{"formula": "zinc-blende gallium arsenide", "sg": "F-43m, no. 216", "case": "lead-on-gallium substitution, charge +1, no free-carrier scattering", "xc": "PBEsol (partly with r²SCAN force constants) + T-matrix and Boltzmann transport", "remark": "the same calculation in r2SCAN missed its lab check on dopants that give free carriers; the defect's scattering is probably a little low; from a small supercell, whose images affect the defect strongly", "300 K lattice thermal conductivity at a defect density of 1E17 cm-3 [W/m-K]": 35.8, "lattice thermal conductivity κL (300 K, 1e18 defects/cm³) [W/m-K]": 35.1, "lattice thermal conductivity (LTC) with 1 × 10^19 defects/cm^3 at T = 300 K [W/m-K]": 30.9, "phonon thermal conductivity at 300 K and a defect density of 1 × 10²⁰ cm⁻³ [W/m-K]": 20.8, "lattice part of the thermal conductivity at 300 K with 1 × 10²¹ defects per cm³ [W/m-K]": 9.18}
{"formula": "3C-SiC", "sg": "F-43m", "case": "Er on Si's site, charge -1, no free-carrier scattering", "xc": "r²SCAN + T-matrix and Boltzmann transport", "remark": "this method missed its lab check on dopants that give free carriers; the defect's scattering is probably a little low", "300 K lattice thermal conductivity at a defect density of 1E17 cm-3 [W/m-K]": 500, "lattice thermal conductivity κL (300 K, 1e18 defects/cm³) [W/m-K]": 473, "lattice thermal conductivity (LTC) with 1 × 10^19 defects/cm^3 at T = 300 K [W/m-K]": 367, "phonon thermal conductivity at 300 K and a defect density of 1 × 10²⁰ cm⁻³ [W/m-K]": 168}